Computed values

Task: estimate the r²SCAN ΔSCF on r²SCAN+rVV10 geometries result for a surface Zn atom (bonded to 5 O; 1.0 Å below the adsorbate-free surface's top heavy atom; one of 2 alike) beside the adsorbed product of the step OH* + aniline → NHPh* + H2O on hydroxylated wurtzite ZnO(0001) (5.6 bridging OH/nm²) (coverage 0.92 × 10¹⁴ cm⁻²) (remark: the slab has an unscreened polarization field; the product may have lower forms).
Answer: final-state (screening) part of the Zn 2p3/2 shift (relative to the substrate's own line) 0.53 eV